DFT results

Q: What does r2SCAN give for Ag2WO2F4 (Pbcn)?
A: The density is 6.15 g/cm³.

Task: estimate the r2SCAN+rVV10 result for TlMgAsO4·6H2O (Pmn21).
Answer: density 3.30 g/cm³

Task: estimate the r2SCAN result for Mg3Pd4Cu (R-3m) (remark: elastically unstable).
Answer: density 7.83 g/cm³

Task: estimate the r2SCAN result for SrCu4As3 (P4/mmm).
Answer: density 6.80 g/cm³

Task: estimate the r2SCAN result for BaMnN2 (Cmce).
Answer: density 5.69 g/cm³

Q: What does r2SCAN give for dicalcium ruthenate (Cmce)?
A: The density is 4.68 g/cm³.

Q: What does r2SCAN give for ZnGa2 (I4/mmm)?
A: The density is 6.85 g/cm³.

Q: What does r2SCAN give for Sr2IrPt3Sn4 (P-4m2) (remark: elastically unstable)?
A: The density is 10.4 g/cm³.

Task: estimate the r2SCAN+U result for SrBi4Fe4TiO15 (Cm).
Answer: density 7.04 g/cm³

Task: estimate the r2SCAN+rVV10 result for SiBCNH3Cl5 (P21/m) (remark: elastically unstable).
Answer: density 1.93 g/cm³

Task: estimate the r2SCAN+U result for Cu3NiO6 (Cmmm).
Answer: density 5.87 g/cm³

Task: estimate the r2SCAN result for Sc8InAl2 (Immm).
Answer: density 3.51 g/cm³